* Ru2PtNi in Pmmm: DFT-r2SCAN formation energy from the elements 0.12 eV atom⁻¹
* SnTiO3 in Pm-3m, on the lattice of SnZrO3: PBE+U G_VRH 51.35 GPa, Young's modulus E in the Hill approximation 127.3 GPa, elastic constant C11 125.4 GPa, elastic constant C12 59.69 GPa, elastic constant C44 69.29 GPa